Computed values

With HISS, we obtain for an As-on-N substitution paired with a Ga vacancy in wurtzite gallium nitride in #186 (spin state with total moment 1 μB for defect charge 0 and 0 μB for defect charge -1) (remark: the same atoms are lower as another defect; it has rearranged away from the named sites; one charge is never the lowest (negative U); such values missed their lab check) a vertical photoionisation energy for electron release from charge state -1 of 2.51 eV and a vertical emission energy for radiative capture of a hole by the defect in charge state -1 of 1.55 eV.
With r²SCAN, we obtain for a N-on-Si antisite defect in beta-silicon nitride (N↑ − N↓ equivalent to 0 μB at q = -3 and 1 μB at q = -4, higher-lying local minimum at q = -3) (remark: a lower electronic state was found; one charge is never the lowest (negative U); the same atoms are lower as another defect; an unsure charge correction; such energies were too low in their lab check) a vertical photoionisation energy for electron release from charge state -4 of 2.48 eV and a vertical emission energy for radiative capture of a hole by the defect in charge state -4 of 2.51 eV.
Calculations on an oxygen–silicon divacancy in quartz (silica) in #154 (N↑ − N↓ equivalent to 0 μB at q = 0 and 1 μB at q = -1, higher-lying local minimum at q = -1) with HISS (remark: a lower electronic state was found; such values missed their lab check) yield a vertical photoionisation energy for electron release from charge state -1 of 8.62 eV and a vertical emission energy for radiative capture of a hole by the defect in charge state -1 of 0.35 eV.
Calculations on an As-on-O substitution in beta-gallium oxide in #12 (O site type: 3 × Ga at mean 1.91 Å, spin polarization 0 μB at q = +1 and 1 μB at q = 0, metastable minimum used for q = +1) with HSE06 (remark: a lower electronic state was found; one charge is never the lowest (negative U); such energies were too low in their lab check) yield a vertical photoionisation energy for electron release from charge state 0 of 3.03 eV.
Calculations on interstitial N in wurtzite ZnO in P63mc (net spin 2 μB at charge +1 and 1 μB at charge 0) with DD-r²SCAN (remark: such values missed their lab check) yield a vertical photoionisation energy for electron release from charge state 0 of 2.06 eV and a vertical emission energy for radiative capture of a hole by the defect in charge state 0 of 1.29 eV.
With DD-r²SCAN, we obtain for Pd on Hf's site in monoclinic HfO2 in P21/c (net spin 1 μB at charge -3 and 0 μB at charge -4) (remark: it has rearranged away from the named sites; a lower electronic state was found; such values missed their lab check) a vertical photoionisation energy for electron release from charge state -4 of 3.20 eV.
With DD-r²SCAN, we obtain for a Ru-on-Zr substitution in m-zirconia (spin state with total moment 2 μB for defect charge +2 and 3 μB for defect charge +1) (remark: the spin is unsure; a lower electronic state was found; the host also self-traps holes; such values missed their lab check) a vertical photoionization energy for hole emission from charge state +2 of 2.25 eV.
Calculations on a Zn-on-La substitution in A-type lanthanum oxide (spin state with total moment 0 μB for defect charge -1 and 1 μB for defect charge -2) with HSE06 (remark: one charge is never the lowest (negative U); such energies were too low in their lab check) yield a vertical photoionisation energy for electron release from charge state -2 of 1.95 eV.
With DD-r²SCAN, we obtain for a S-on-Si substitution in 4H-silicon carbide (Si(k) site, total magnetization 1 μ_B (q = -1) and 0 μ_B (q = -2)) (remark: such values missed their lab check) a vertical photoionisation energy for electron release from charge state -2 of 0.71 eV and a vertical emission energy for radiative capture of a hole by the defect in charge state -2 of 2.79 eV.
With HSE06, we obtain for a Si vacancy paired with interstitial F in zinc-blende Si0.5Ge0.5 (ordered alloy, total magnetic moment 2 μB for q = -1 and 1 μB for q = -2) (remark: the same atoms are lower as another defect; the spin is unsure; such energies were too low in their lab check) a vertical photoionisation energy for electron release from charge state -2 of 0.23 eV and a vertical emission energy for radiative capture of a hole by the defect in charge state -2 of 0.86 eV.
Calculations on a vacancy of Ge next to interstitial F in diamond-cubic Ge in Fd-3m (net spin 2 μB at charge -1 and 1 μB at charge -2) with DD-r²SCAN (remark: the spin is unsure; such values missed their lab check) yield a vertical photoionisation energy for electron release from charge state -2 of 0.31 eV, a vertical emission energy for radiative capture of a hole by the defect in charge state -2 of 0.40 eV and a vertical photoionization energy for hole emission from charge state -1 of 0.66 eV.
With r²SCAN, we obtain for a Co-on-Hf substitution in ordered Hf0.5Zr0.5O2 in #7 (N↑ − N↓ equivalent to 2 μB at q = +1 and 3 μB at q = 0, higher-lying local minimum at q = 0) (remark: the same atoms are lower as another defect; a lower electronic state was found; the host also self-traps holes; such energies were too low in their lab check) a vertical photoionization energy for hole emission from charge state +1 of 1.64 eV.
With HISS, we obtain for an In vacancy in cubic indium oxide (In site type: 6 × O at mean 2.18 Å, spin polarization 1 μB at q = -2 and 0 μB at q = -3, metastable minimum used for q = -2) (remark: one charge is never the lowest (negative U); such values missed their lab check) a vertical photoionisation energy for electron release from charge state -3 of 2.52 eV.
Calculations on interstitial B in diamond cubic Si in Fd-3m (net spin 0 μB at charge +1 and 1 μB at charge 0) with r²SCAN (remark: one charge is never the lowest (negative U); such energies were too low in their lab check) yield a vertical photoionisation energy for electron release from charge state 0 of 0.72 eV and a vertical emission energy for radiative capture of a hole by the defect in charge state 0 of 0.05 eV.
Calculations on a N-on-Al antisite defect in wurtzite aluminum nitride in #186 (spin state with total moment 1 μB for defect charge -1 and 2 μB for defect charge -2) with HSE06 (remark: such energies were too low in their lab check) yield a vertical photoionisation energy for electron release from charge state -2 of 3.71 eV and a vertical emission energy for radiative capture of a hole by the defect in charge state -2 of 1.89 eV.
With HSE06, we obtain for an Ir-on-Al substitution in α-alumina (spin state with total moment 1 μB for defect charge -1 and 2 μB for defect charge -2) (remark: one charge is never the lowest (negative U); the spin is unsure; such energies were too low in their lab check) a vertical photoionisation energy for electron release from charge state -2 of 2.87 eV and a vertical emission energy for radiative capture of a hole by the defect in charge state -2 of 5.24 eV.
Calculations on Os on Ga's site in InGaZnO4 in P2/m (with its cations ordered, net spin 2 μB at charge +1 and 3 μB at charge 0) with DD-r²SCAN (remark: a lower electronic state was found; such values missed their lab check) yield a vertical photoionisation energy for electron release from charge state 0 of 2.14 eV and a vertical emission energy for radiative capture of a hole by the defect in charge state 0 of 1.94 eV.
With DD-r²SCAN, we obtain for an O-on-N substitution in boron nitride (BN) in #216 (spin state with total moment 0 μB for defect charge +1 and 1 μB for defect charge 0) (remark: one charge is never the lowest (negative U); such values missed their lab check) a vertical photoionisation energy for electron release from charge state 0 of 1.94 eV and a vertical emission energy for radiative capture of a hole by the defect in charge state 0 of 4.75 eV.